Simulation summary

HSE06@PBE predicts that thenardite (Na2SO4) (Fddd) has a calculated direct gap E_g,dir of 7.422 eV. EAM (force field) predicts that CoPdNi (I4mm) has an elastic tensor component C44 of 86.24 GPa. r2SCAN meta-GGA predicts that delta-CsI3Pb (010) (7.1 Å film) has a conduction band minimum below the vacuum level of 3.25 eV. DFT (PBEsol) predicts that CsF4Sc (#119) has a mean atomic volume of 20.3 Å^3/atom. HSE06@PBE predicts that a neutral Mo vacancy in a sheet of MoTe4Br (36-atom cell) has a calculated widest band gap in the vicinity of the Fermi level of 1.323 eV and a calculated energy gap between occupied and unoccupied states of 1.323 eV. DFT (PBE) predicts that CrO4V (110) (#109) (6.8 Å film) has a conduction band minimum below the vacuum level of 5.94 eV. DFT (PBE) predicts that Al2GaSb3 (010) (#44) (6.6 Å film) (remark: doubtful: the gap is so narrow that the bands may be crossed or inverted) has a calculated bandgap of 0.08 eV. SevenNet-0 (machine-learned potential) predicts that NW (10-10) (#186) (5.0 Å film) has an E_surf of 1.26 J/m². r2SCAN meta-GGA gives As2In3Sb (100) (#119) (4.4 Å film) a conduction band minimum below the vacuum level of 3.70 eV. DFT (PBEsol) predicts that Zn_In in a sheet of InTe (1 in 18) (remark: doubtful) has a net spin magnetisation per cell of 0.500 μ_B and a maximum local spin moment of 0.034 μ_B. HSE03 gives Si11Sn (#146) a calculated widest band gap in the vicinity of the Fermi level of 0.736 eV and a calculated energy gap between occupied and unoccupied states of 0.736 eV. DFT (PBEsol) gives the (010) surface of PdSeS (P212121) (11.5 Å film) an E_surf of 0.65 J/m². SevenNet-0 (machine-learned potential) gives Ge2PdRu (#4) a mean atomic volume of 15.2 Å^3/atom. DFT-LDA predicts that AgAl3 (001) (#13) (12.1 Å film) (remark: doubtful) has a density of electronic states g(E) within roughly 0.2 eV on either side of the Fermi level of 0.439 states/eV per atom. PBE+D3(BJ) predicts that a free-standing 2D crystal of Sb2SeTe2 (#160) (2 layers) (remark: doubtful) has an IP of 4.43 eV. PBE+D3(BJ) gives the (110) surface of antifluorite Li2Se (Fm-3m) (17.0 Å film) a calculated direct gap E_g,dir of 3.049 eV. revTPSS predicts that V_Te⁰ (3-fold site) in a sheet of GeSb2Se2Te2 (28-atom cell) (remark: doubtful) has an IP of 4.72 eV. DFT (PBE) predicts that P_In⁰ in GaInP2 (#31) (under -2.25% of biaxial strain in the (001) plane, 32-atom cell) has an average outward displacement of the defect's nearest neighbors of -0.107 angstrom and a maximum atomic displacement in the host lattice of 0.209 angstrom. HSE06@PBE predicts that Al3As4Ga (010) (#8) (4.0 Å film) has a calculated direct gap E_g,dir of 2.744 eV. When bulk Ga0.25Al0.75As (alloy, F-43m) is measured, the smallest direct gap is 2.42 eV (300 K, Schottky barrier photoresponse). DFT (PBE) predicts that a neutral B interstitial in TaSi2 (Fddd) (36-atom cell, Ta-rich) has a formation energy of 2.52 eV. PW91 gives Au (remark: doubtful) a density of electronic states g(E) within roughly 0.4 eV on either side of the Fermi level of 0.258 states/eV per atom. PET-OMAD-S (machine-learned potential) gives HfSi2Zr (#31) a mean atomic volume of 17.0 Å^3/atom. PBE+D3(BJ) predicts that a free-standing 2D crystal of 3R-MoSe2 (#160) (1 layer) has an orientationally averaged effective hole mass (harmonic average) of 0.656 mₑ. PET-OMat-S (machine-learned potential) predicts that CInNbTi (#187) has a ΔE_f of -0.59 eV/atom.